First-principles data

We ran LDA on the (100) facet of SrAuCuGe2 (I-4m2) (8.7 Å thick film) (remark: doubtful: it includes the strain energy of another functional's geometry) and found that its specific surface energy is 1.22 J/m2.